Simulation summary

Crystal  System  Theory  Remark  Energy of the proposed path's top relative to the gas-phase reactant [eV]
reaction Ru(dmbd)(CO)3* → Ru(dmbd)(CO)2* + CO* on Ru(10-15) precovered with 5.9 CO per nm²  1.69 nm² cell, dmbd: 2,3-dimethylbutadiene  RPBE//rev-vdW-DF2  any barrier to entering the layer is left out; no saddle, and the path may rise further  -0.14
decomposition of surface-bound AlCl3 to surface-bound AlCl2 and Cl on Al-terminated Al3Ta(110) bearing an Cl precoverage of 8.6 per nm²  1.4 nm² cell  r²SCAN+rVV10//rev-vdW-DF2  the same calculation in rev-vdW-DF2 missed its lab check on clean surfaces' barriers; the layer has a lower arrangement that the search missed; the barrier may be far too high, as the path may not begin at the reactant's lowest pose; the surface itself rearranges; may include a further rebuilding of the surface; no saddle, and the path may rise further  0.96
the reaction RhCl(CO)2* → Rh(CO)2* + Cl* on Rh(211) precovered with 3.7 Si per nm²  1.07 nm² cell  rev-vdW-DF2  this method missed its lab check on clean surfaces' barriers; no saddle, as the path falls straight to the products; the top lies below the separated reactants or products  -4.50
the reaction Mo(C6H6)2* → Mo(C6H6)* + C6H6* on Mo(321) precovered with 10.8 O per nm²  1.67 nm² cell  optB88-vdW//rev-vdW-DF2  the same calculation in rev-vdW-DF2 missed its lab check on clean surfaces' barriers; the barrier may be far too high, as the top wasn't joined to the reactant; no saddle, as the path falls straight to the products  0.56